DFT results

At the r2SCAN+rVV10 level, a surface O atom (bonded to Ti, and to Zr of the adsorbate; accepting an H bond from O; 0.1 Å above the adsorbate-free surface's top heavy atom) beside reacted ZrCp(NMe2)3 (turned into C11H24N3Zr (with H from the slab, on O)) on hydroxylated anatase TiO2(001), with 4.7 terminal OH per nm² (coverage 0.78 per nm²) (remark: the real surface's full reconstruction is left out; other products may be lower) shows an oxygen–titanium bond length of 1.74 angstrom, an O–Zr bond length to the adsorbate of 2.33 angstrom and a H···A contact length of the accepted hydrogen bond (D = O) of 1.65 angstrom.